[r2SCAN+rVV10] C10H8N4O14SYb2 [C2/c]: layer exfoliation energy = 45.6 meV/Å^2, exfoliation energy = 49 meV/atom, monolayer ionization energy = 6.18 eV